Task: estimate the r2SCAN result for PdSi (Pmmn).
Answer: DOS within ~0.4 eV of E_F 0.195 states/eV per atom

Q: What does PBE give for ordered Zr0.25Hf0.5Ti0.25Se2 (C222)?
A: The DOS within ~0.4 eV of E_F is 0.223 states/eV per atom.

Task: estimate the LDA result for ordered As2Se0.75S0.25 (P3m1).
Answer: DOS within ~0.4 eV of E_F 0.386 states/eV per atom

Q: What does PBEsol give for Ga2PdLi (Fm-3m)?
A: The DOS within ~0.4 eV of E_F is 0.241 states/eV per atom.

Task: estimate the AM05 result for GaB5P3As3 (P3m1) (+1.5% uniaxial strain along [0001]).
Answer: DOS within ~0.4 eV of E_F 0.178 states/eV per atom

Experimentally, unstrained Mn2Sb (Cu2Sb type, P4/nmm) has an ordered moment of 3.87 μB (for Mn, Mn II site).
Q: What does PBEsol give for tetragonal Mn2Sb (P4/nmm) (-2.4% biaxial strain in the (001) plane)?
A: The DOS within ~0.4 eV of E_F is 0.847 states/eV per atom and the largest on-site spin moment is 3.110 μ_B.

Q: What does LAK give for ordered Ta0.75Nb0.25Co2 (R3m) (no spin)?
A: The DOS within ~0.4 eV of E_F is 1.257 states/eV per atom.

Task: estimate the r2SCAN result for RhBi2 (P21/c) (+3% biaxial strain in the (001) plane).
Answer: DOS within ~0.4 eV of E_F 0.354 states/eV per atom, E(ε) − E(0) 24.35 meV per atom and average in-plane stress (tensile positive) 5.003 GPa

Q: What does PBEsol give for TaNb3O8 (Cmmm) (remark: doubtful: this method may have relaxed the cell to another structure than the given one)?
A: The DOS within ~0.4 eV of E_F is 0.461 states/eV per atom.

Q: What does LDA (VWN) give for ordered ReSe0.5Te1.5 (P2_1/m)?
A: The DOS within ~0.4 eV of E_F is 0.534 states/eV per atom.

Task: estimate the PBE result for Al6CoRh3Ru2 (Pmmm) (-1% uniaxial strain along [001]).
Answer: DOS within ~0.4 eV of E_F 0.331 states/eV per atom, E(ε) − E(0) 1.202 meV per atom and uniaxial stress (tension positive) -2.909 GPa

Task: estimate the PBE result for Co3Pt2PdO6 (C2/m) (-1.2% biaxial strain in the (001) plane).
Answer: DOS within ~0.4 eV of E_F 0.270 states/eV per atom

Q: What does PBEsol give for Ni2FeMn (Pmmm) (-1% biaxial strain in the (001) plane)?
A: The DOS within ~0.4 eV of E_F is 0.967 states/eV per atom, the largest on-site spin moment is 2.716 μ_B, the E(ε) − E(0) is 3.271 meV per atom and the average in-plane stress (tensile positive) is -4.475 GPa.

Q: What does PBE give for Sn3MoS8 (R-3m) (remark: not the ground state)?
A: The DOS within ~0.4 eV of E_F is 0.365 states/eV per atom and the spin polarization near the Fermi level is 38.21 %.

Task: estimate the WC result for Ti2TaBa3O9 (Cmmm).
Answer: DOS within ~0.4 eV of E_F 0.187 states/eV per atom

As measured, CrSb (B8_1 (NiAs type), P63/mmc) has an ordered moment of 2.7 μB (for Cr, given as 2S, below Neel point, neutron diffraction).
Task: estimate the WC result for NiAs-type CrSb (spins ferromagnetic).
Answer: DOS within ~0.4 eV of E_F 0.580 states/eV per atom, spin polarization near the Fermi level 28.77 % and largest on-site spin moment 2.631 μ_B

Q: What does optB88-vdW give for AlB2As3 (P-3m1)?
A: The DOS within ~0.4 eV of E_F is 0.352 states/eV per atom.

Task: estimate the revTPSS result for CoNi3Si8 (P4/mmm).
Answer: DOS within ~0.4 eV of E_F 0.208 states/eV per atom

Q: What does PBEsol give for TiTaNbC3 (Pm)?
A: The DOS within ~0.4 eV of E_F is 0.320 states/eV per atom.

Q: What does optB88-vdW give for SbB5P6 (Amm2)?
A: The DOS within ~0.4 eV of E_F is 0.285 states/eV per atom.

Task: estimate the r²SCAN+D3(BJ) result for NbMoS3Se (P3m1) (at 3 GPa).
Answer: DOS within ~0.4 eV of E_F 0.344 states/eV per atom

Task: estimate the PBEsol result for Co3Rh3ScP4 (Pm) (-1.2% uniaxial strain along [010]).
Answer: DOS within ~0.4 eV of E_F 0.590 states/eV per atom, E(ε) − E(0) 1.317 meV per atom and uniaxial stress (tension positive) -2.767 GPa

Q: What does PBEsol give for TaSi2C3 (P3m1)?
A: The DOS within ~0.4 eV of E_F is 0.262 states/eV per atom.

Q: What does PBE give for ordered Zr0.5Hf0.5Mo2N3 (P-3m1)?
A: The DOS within ~0.4 eV of E_F is 0.365 states/eV per atom.